Simulation summary

At the PET-OMat-S (machine-learned potential) level, BaWN3 in C2/m, monoclinic shows a ΔHf of -0.69 eV/atom.

At the r²SCAN level, the Se_S defect in ordered Mg0.25Hg0.25Zn0.5S in I-42m, tetragonal (1 in 16) shows an a of 5.563 Å, a unit cell dimension c of 11.37 Å, a mean distance between the dopant and its 4 nearest neighbours of 2.512 Å and an atomic volume change ΔΩ/Ω0 of 0.916 %.